Q: What does r²SCAN give for CaO (space group Fm-3m) (in shear on (111) along [11-2], other stresses relaxed) (remark: past the first instability in r2SCAN)?
A: The distance between the Ca-O neighbours that the load stretches most (at 21% shear strain) is 2.558 Å, the distance between the Ca-O neighbours that the load stretches most (at 24.5% shear strain) is 2.594 Å, the distance between the Ca-O neighbours that the load stretches most (at 28% shear strain) is 2.632 Å, the distance between the Ca-O neighbours that the load stretches most (at 31.5% shear strain) is 2.673 Å, the distance between the Ca-O neighbours that the load stretches most (at 35% shear strain) is 2.715 Å and the distance between the Ca-O neighbours that the load stretches most (at 38.5% shear strain) is 2.760 Å.